First-principles data

| Compound | Case | Theory | Remark | Interatomic potential energy U(r) at r = 0.9 Å [eV] | Interatomic potential energy U(r) at r = 1 Å [eV] | Interatomic potential energy U(r) at r = 1.1 Å [eV] | Interatomic potential energy U(r) at r = 1.2 Å [eV] | Interatomic potential energy U(r) at r = 1.3 Å [eV] | Interatomic potential energy U(r) at r = 1.4 Å [eV] |
|---|---|---|---|---|---|---|---|---|---|
| Pd + Au system (two neutral atoms in free space) | lowest electronic state found, relative to the separate atoms | scalar-relativistic Hartree-Fock | not checked against measurements | 450.9 | 281.7 | 180.2 | 116.9 | 77.70 | 51.38 |